rev-vdW-DF2 gives an ordered monolayer of the amine C10H6F17N (R-NH2 → RNH2*, R = 1H,1H,2H,2H-perfluorodecyl) on pristine (010) surface of β-Ga2O3 (2.91 molecules per square nanometre, with 2 in the computational cell) a count of tail torsion angles in the gauche state of 1 per cell, an average number of bonds anchoring the adsorbate to the surface of 1 per molecule and a mean molecule–substrate nitrogen–gallium bond distance of 2.08 Å.